an adatom of P on free-standing monolayer 2H-MoS2
functional: dielectric-dependent range-separated hybrid r2SCAN
ground-state charge for electron chemical potential at midgap: 0.00 e
maximum stable charge state: 1 e
lower limit of the stable charge-state range: -1 e

O adatom on free-standing monolayer InSe
functional: r2SCAN+rVV10
ground-state charge for electron chemical potential at midgap: 0.00 e

N at the S site of monolayer PdS₂ in the pentagonal phase (free-standing)
functional: r2SCAN+rVV10
ground-state charge for electron chemical potential at midgap: 0.00 e

Hf vacancy in freestanding monolayer 1T-HfSe₂
functional: dielectric-dependent range-separated hybrid r2SCAN
remark: a charge is only barely stable
ground-state charge for electron chemical potential at midgap: 0.00 e
maximum stable charge state: 2 e
lower limit of the stable charge-state range: -2 e

In-doped puckered SnSe monolayer, In on the Sn sublattice, free-standing
functional: hybrid DFT (HSE06)
ground-state charge for electron chemical potential at midgap: -1 e
maximum stable charge state: 1 e
lower limit of the stable charge-state range: -1 e

Cl on S's site beside a vacancy of S in the same plane in free-standing monolayer 2H-WS2
functional: hybrid DFT (HSE06)
ground-state charge for electron chemical potential at midgap: 0.00 e
maximum stable charge state: 1 e
lower limit of the stable charge-state range: -1 e

vacancy of Te beside a vacancy of Te across the layer in free-standing monolayer 2H-WTe2
functional: rev-vdW-DF2
ground-state charge for electron chemical potential at midgap: 0.00 e

O on Sn's site in free-standing monolayer SnO
functional: r2SCAN+rVV10
ground-state charge for electron chemical potential at midgap: -1 e